Simulation summary

Calculations on the Pd$_{\mathrm{Ag}}$ defect (next to 5 Ag and 7 Au) in Au$_{7}$Ag$_{5}$ [#12] (1-in-15 replacement) with HSE06 yield a density of states within about 0.4 eV of the Fermi energy of 0.222 states/eV per atom.
With HSE06, we obtain for the Ba$_{\mathrm{Ca}}$ defect in Ca$_{2}$AgGa$_{6}$Sn [#21] (1-in-6 replacement) a density of states within about 0.4 eV of the Fermi energy of 0.196 states/eV per atom.
With rVV10, we obtain for the Cd$_{\mathrm{Ta}}$ defect (site 3 of 3) in tantalum diselenide [#187] (1-in-12 replacement) a density of states within about 0.4 eV of the Fermi energy of 0.632 states/eV per atom.
With WC, we obtain for the V$_{\mathrm{Y}}^{0}$ defect (next to 8 Mg and 6 Y) in Mg$_{2}$Y$_{3}$Sc [#123] (54-atom supercell) a density of states within about 0.4 eV of the Fermi energy of 1.385 states/eV per atom.
With LDA, we obtain for Ge$_{4}$C [#2] a density of states within about 0.4 eV of the Fermi energy of 0.065 states/eV per atom.
With optB88-vdW, we obtain for the Al$_{\mathrm{Ta}}^{0}$ defect (site 2 of 2) in Ta$_{2}$MoAlN$_{2}$ [#11] (24-atom supercell) a density of states within about 0.4 eV of the Fermi energy of 0.262 states/eV per atom.
Calculations on Cr5Te6Se2 [C2/m] with r2SCAN yield a density of states within about 0.4 eV of the Fermi energy of 0.323 states/eV per atom, a spin polarisation near the Fermi level of 52.96 % and a largest local magnetic moment (spin contribution) of 3.308 μ_B.
With vdW-DF, we obtain for O substituting for N (next to 2 Hf, 2 Ti and 2 Zr) in HfZr2TiN2 [Amm2] (1 in 8) a density of states within about 0.4 eV of the Fermi energy of 0.529 states/eV per atom.
With HSE06, we obtain for CaCu$_{2}$Zn$_{3}$ [#191] a density of states within about 0.4 eV of the Fermi energy of 0.364 states/eV per atom.
Calculations on the Ti$_{\mathrm{Nb}}$ defect (site 3 of 5) in TaNb$_{12}$Sb$_{3}$ [#47] (Ti doping level: 8.33%) with HISS yield a density of states within about 0.4 eV of the Fermi energy of 0.580 states/eV per atom.
Calculations on Ag2ZnGeSe3Te [Amm2] with LDA yield a density of states within about 0.4 eV of the Fermi energy of 0.281 states/eV per atom.
With optPBE-vdW, we obtain for the B$_{\mathrm{C}}$ defect (site 2 of 2) in Hf$_{5}$Ga$_{2}$C$_{3}$ [#12] (1-in-9 replacement) a density of states within about 0.4 eV of the Fermi energy of 0.296 states/eV per atom.
With HSE06, we obtain for Ta$_{2}$Au [#2] a density of states within about 0.4 eV of the Fermi energy of 0.593 states/eV per atom.
Calculations on Ti$_{3}$Rh$_{4}$Au [#166] with r2SCAN yield a density of states within about 0.4 eV of the Fermi energy of 0.713 states/eV per atom.
Calculations on the Au$_{\mathrm{Ni}}$ defect in CuNiP [#216] (1-in-8 replacement) with r2SCAN yield a density of states within about 0.4 eV of the Fermi energy of 0.565 states/eV per atom.
With rVV10, we obtain for Na substituting for Ta (13-fold site) in Ta2Se [P4/nmm] (1 in 16) a density of states within about 0.4 eV of the Fermi energy of 0.486 states/eV per atom.